{"compound": "La2NbO5", "space_group": "No. 87", "method": "r²SCAN", "ratio of bulk to shear moduli (K/G)": 2.33, "longitudinal elastic wave velocity (v_l) [km s⁻¹]": 5.81, "speed of sound (transverse waves) [km s⁻¹]": 3.03, "average sound velocity [km s⁻¹]": 3.39, "characteristic Debye temperature Θ [K]": 404, "minimum phonon thermal conductivity [W m-1 K-1]": 1.1}
{"compound": "RePCl9", "space_group": "No. 2", "method": "r2SCAN+rVV10", "ratio of bulk to shear moduli (K/G)": 1.85, "longitudinal elastic wave velocity (v_l) [km s⁻¹]": 2.78, "speed of sound (transverse waves) [km s⁻¹]": 1.56, "average sound velocity [km s⁻¹]": 1.74, "characteristic Debye temperature Θ [K]": 177, "minimum phonon thermal conductivity [W m-1 K-1]": 0.39}
{"compound": "AgTaMoO6", "space_group": "No. 163", "method": "r²SCAN", "ratio of bulk to shear moduli (K/G)": 3.00, "longitudinal elastic wave velocity (v_l) [km s⁻¹]": 4.23, "speed of sound (transverse waves) [km s⁻¹]": 2.03, "average sound velocity [km s⁻¹]": 2.28, "characteristic Debye temperature Θ [K]": 289, "minimum phonon thermal conductivity [W m-1 K-1]": 0.84}
{"compound": "HfW2Mn9", "space_group": "R-3m", "method": "r²SCAN", "remark": "metallic, and in good metals electrons carry most of the heat", "ratio of bulk to shear moduli (K/G)": 1.15, "longitudinal elastic wave velocity (v_l) [km s⁻¹]": 4.64, "speed of sound (transverse waves) [km s⁻¹]": 2.94, "average sound velocity [km s⁻¹]": 3.24, "characteristic Debye temperature Θ [K]": 402, "minimum phonon thermal conductivity [W m-1 K-1]": 1.0}
{"compound": "NdCu2In", "space_group": "No. 225", "method": "r²SCAN", "remark": "metallic, and in good metals electrons carry most of the heat", "ratio of bulk to shear moduli (K/G)": 2.54, "longitudinal elastic wave velocity (v_l) [km s⁻¹]": 3.98, "speed of sound (transverse waves) [km s⁻¹]": 2.02, "average sound velocity [km s⁻¹]": 2.27, "characteristic Debye temperature Θ [K]": 252, "minimum phonon thermal conductivity [W m-1 K-1]": 0.62}
{"compound": "Ta2Pd9Ag", "space_group": "No. 123", "method": "r²SCAN", "remark": "metallic, and in good metals electrons carry most of the heat", "ratio of bulk to shear moduli (K/G)": 2.31, "longitudinal elastic wave velocity (v_l) [km s⁻¹]": 4.88, "speed of sound (transverse waves) [km s⁻¹]": 2.56, "average sound velocity [km s⁻¹]": 2.86, "characteristic Debye temperature Θ [K]": 343, "minimum phonon thermal conductivity [W m-1 K-1]": 0.90}
{"compound": "CsHgBr3", "space_group": "Pm-3m", "method": "r2SCAN+rVV10", "remark": "metallic, and in good metals electrons carry most of the heat", "ratio of bulk to shear moduli (K/G)": 2.66, "longitudinal elastic wave velocity (v_l) [km s⁻¹]": 2.89, "speed of sound (transverse waves) [km s⁻¹]": 1.45, "average sound velocity [km s⁻¹]": 1.62, "characteristic Debye temperature Θ [K]": 149, "minimum phonon thermal conductivity [W m-1 K-1]": 0.31}
{"compound": "Ca2Pt6As", "space_group": "No. 12", "method": "r²SCAN", "remark": "metallic, and in good metals electrons carry most of the heat", "ratio of bulk to shear moduli (K/G)": 2.95, "longitudinal elastic wave velocity (v_l) [km s⁻¹]": 4.04, "speed of sound (transverse waves) [km s⁻¹]": 1.95, "average sound velocity [km s⁻¹]": 2.19, "characteristic Debye temperature Θ [K]": 249, "minimum phonon thermal conductivity [W m-1 K-1]": 0.64}
{"compound": "Zr5GaBi3", "space_group": "No. 193", "method": "r²SCAN", "remark": "metallic, and in good metals electrons carry most of the heat", "ratio of bulk to shear moduli (K/G)": 1.70, "longitudinal elastic wave velocity (v_l) [km s⁻¹]": 4.50, "speed of sound (transverse waves) [km s⁻¹]": 2.59, "average sound velocity [km s⁻¹]": 2.87, "characteristic Debye temperature Θ [K]": 304, "minimum phonon thermal conductivity [W m-1 K-1]": 0.68}
{"compound": "BaPt2Ge2", "space_group": "No. 63", "method": "r²SCAN", "remark": "metallic, and in good metals electrons carry most of the heat", "ratio of bulk to shear moduli (K/G)": 2.55, "longitudinal elastic wave velocity (v_l) [km s⁻¹]": 3.18, "speed of sound (transverse waves) [km s⁻¹]": 1.61, "average sound velocity [km s⁻¹]": 1.81, "characteristic Debye temperature Θ [K]": 189, "minimum phonon thermal conductivity [W m-1 K-1]": 0.44}
{"compound": "K2RaSnTe4", "space_group": "No. 121", "method": "r2SCAN+rVV10", "ratio of bulk to shear moduli (K/G)": 3.33, "longitudinal elastic wave velocity (v_l) [km s⁻¹]": 2.36, "speed of sound (transverse waves) [km s⁻¹]": 1.10, "average sound velocity [km s⁻¹]": 1.23, "characteristic Debye temperature Θ [K]": 109, "minimum phonon thermal conductivity [W m-1 K-1]": 0.23}
{"compound": "Hf10C9", "space_group": "C2/c", "method": "r²SCAN", "remark": "metallic, and in good metals electrons carry most of the heat", "ratio of bulk to shear moduli (K/G)": 1.25, "longitudinal elastic wave velocity (v_l) [km s⁻¹]": 6.06, "speed of sound (transverse waves) [km s⁻¹]": 3.77, "average sound velocity [km s⁻¹]": 4.15, "characteristic Debye temperature Θ [K]": 523, "minimum phonon thermal conductivity [W m-1 K-1]": 1.4}